* Ni2SnSb(100) [Pbcm], 7.9 Å thin film: PET-OMat-S (machine-learned potential) surface energy 1.13 J/m²